Simulation summary

Q: What does r2SCAN+rVV10 give for lanthanum americium chloride (LaAmCl₆) (P6̄)?
A: The energy above hull is 3 meV/atom, the cohesive energy is 4.47 eV/atom, the density is 4.84 g/cm³ and the formation energy with spin-orbit coupling is -2.646 eV/atom.

Q: What does DFT (r2SCAN) give for Sc2IrAgGa4 (Amm2)?
A: The interband ε2 (0.5 eV) is 44, the interband ε2 (0.75 eV) is 28, the interband ε2 (1 eV) is 25, the interband ε2 (1.25 eV) is 29, the interband ε2 (1.5 eV) is 25 and the interband ε2 (2 eV) is 20.